At the PBEsol+DMFT level, TiPbH4 in No. 166 shows a theoretical band gap of 0.00 eV. According to DFT-LDA, Co2Al3 in I4/mmm (at 4.5 GPa) has a theoretical band gap of 0.00 eV. According to HSE06+D3(BJ), O (oxygen) in No. 63 (started as Cmcm) (remark: doubtful: it relaxed to a cell whose proportions differ from the given one's by over 8%) has a theoretical band gap of 2.34 eV. According to B3PW91, Cd2Pb2SSe3 in No. 8 has a theoretical band gap of 1.29 eV. According to HISS, Ti8AgPdZn2 in I4/mmm (+0.5% uniaxial strain along [001]) has a theoretical band gap of 0.00 eV. According to r²SCAN, HfAg3F7 in No. 8 (-2.4% uniaxial strain along [100]) has a theoretical band gap of 1.93 eV. At the evGW0@r²SCAN level, Al4PAsSb2 in No. 8 (+3% uniaxial strain along [001]) shows a theoretical band gap of 1.44 eV. At the OFR2 level, Ni2Mo3Nb4 in No. 164 shows a theoretical band gap of 0.00 eV. At the r²SCAN level, AgLuO2 in No. 194 shows a theoretical band gap of 2.54 eV. According to PBEsol+DMFT, FeCo2Ni in P4/mmm has a theoretical band gap of 0.00 eV. At the GW (G₀W₀@r²SCAN) level, MgC2 in P42/mnm (-0.75% biaxial strain in the (110) plane) shows a theoretical band gap of 4.55 eV. At the HSE level, InAl3N3As in Cm (on the lattice of InAl3N3P) shows a theoretical band gap of 0.00 eV. According to DD-r²SCANH, H4PbNCl3 in No. 146 has a theoretical band gap of 4.64 eV. At the HSE level, Pb5H10N2Te2 in C2/c (at 6 GPa) shows a theoretical band gap of 1.04 eV. According to r²SCAN-L, CuCd7 in No. 65 has a theoretical band gap of 0.00 eV. According to GGA-PBEsol, BiCoRbCl6 in No. 149 (spins alternating (10-11) planes) (remark: doubtful: the cells may be in different spin or electronic states, so their differences needn't come from the stated change) has a theoretical band gap of 0.00 eV.